First-principles data

Compound, Space group, System, Theory, Remark, Result
rhombohedral VMgN₂, R-3m, "(10-10) surface, 6.7 Å film", HISS, -, magnetic moment 0.2 μ_B/atom
BaSr2Zn, -, "(110) film, about 8 Å thick (on the ordered crystal's own axes), with K for the outermost Ba", N12, -, density of states within about 0.2 eV of the Fermi energy 1.161 states/eV per atom
monoclinic Tl₃Fr₂I₅, C2/m, -, r²SCAN+D3(BJ)-ATM, -, mean atomic volume 50 Å³ per atom
Nb5Mo4Cu, P4/mmm, "(110) surface, 9.1 Å film", HSE12s, doubtful: it includes the strain energy of another functional's geometry, surface energy γ 2.7 J m⁻²
hexagonal Al₅Ga, P-6m2, -, DFT (LDA), -, density of states within about 0.4 eV of the Fermi energy 0.384 states/eV per atom
Cs2TiF6, Fm-3m, "(110) surface, 6.4 Å film", DFT-HSE06, -, calculated minimum vertical band gap 7.393 eV
tetragonal Ni₁₄MnAs, P4/mmm, "neutral Ni vacancy defect (site 3 of 5), 32-atom cell", BEEF-vdW, -, density of states within about 0.4 eV of the Fermi energy 1.303 states/eV per atom; spin polarisation in the vicinity of the Fermi level -46.82 %; total spin moment m_s of the cell 19.99 Bohr magnetons; largest atomic spin magnetic moment 3.316 Bohr magnetons
orthorhombic Bi₅Ba, Immm, "(100) surface, 10.1 Å film", DFT-r2SCAN, -, mean nearest-neighbor separation 3.177 Å; distance between the top and bottom atomic planes of the slab 7.394 Å; minimum distance between any two atoms 3.005 Å
tetragonal Cs₅HBr₄, I4/mmm, "(110) surface, 10.7 Å film", r²SCAN+D3(BJ)+SOC, doubtful: it includes the strain energy of another functional's geometry, surface energy γ 0.1 J m⁻²
trigonal Al₂BP₂As, P3m1, "(11-20) surface, 9.2 Å film", TM, doubtful: it includes the strain energy of another functional's geometry, surface energy γ 0.9 J m⁻²
Cu₂MnRb₂Te₄, -, "(110) surface slab, about 8 Å thick (on the ordered crystal's own axes), with S for the outermost Te", PBEsol+DMFT, -, highest long-lived on-site d-electron moment in the paramagnetic (PM) phase 3.665 Bohr magnetons; max. instantaneous d moment 3.857 Bohr magnetons
tetragonal Fr₂PoCl₄Br₂, I4/mmm, "(100) surface, 7.7 Å film", DFT-r2SCAN, -, surface energy γ 0.1 J m⁻²